DFT results

MgZn4Te5 (I-4m2), Ga substituting for Zn (site 1 of 2), 1 in 12 | SOGGA | calculated largest gap near E$_{F}$ 0.915 eV | calculated electronic gap between occupied and empty levels 0.000 eV
Na5GaGe2 (P21/m) | r2SCAN+rVV10 | calculated largest gap near E$_{F}$ 0.399 eV | calculated electronic gap between occupied and empty levels 0.399 eV
YSI, Br replacing S (Br$_\text{S}$) in a sheet, 1/12 substitution | HSE06 | calculated largest gap near E$_{F}$ 3.383 eV | calculated electronic gap between occupied and empty levels 0.000 eV
Sc3In3AlN7 (R3m) | DSH | calculated largest gap near E$_{F}$ 2.659 eV | calculated electronic gap between occupied and empty levels 2.659 eV
Sn$_{3}$Bi$_{12}$S$_{20}$Cl (P31m) | HSE06 | calculated largest gap near E$_{F}$ 0.864 eV | calculated electronic gap between occupied and empty levels 0.000 eV
Cr$_{2}$Si$_{2}$O$_{7}$ (C2/m) | r2SCAN (remark: not the ground state) | calculated largest gap near E$_{F}$ 2.180 eV | calculated electronic gap between occupied and empty levels 2.180 eV
B$_{6}$P$_{5}$Sb (Cm), neutral Sb-on-P antisite (Sb$_\text{P}$) (site 4 of 5), 48-site supercell | evGW0@r2SCAN | calculated largest gap near E$_{F}$ 1.099 eV | calculated electronic gap between occupied and empty levels 1.099 eV
JBW zeolite SiO$_{2}$, N replacing O (N$_\text{O}$) (site 2 of 4), 1/24 substitution | evGW@r2SCAN (remark: doubtful) | calculated largest gap near E$_{F}$ 6.076 eV; vs measured: undoped SiO2 (phase not stated): band gap = 9.0 eV (indirect)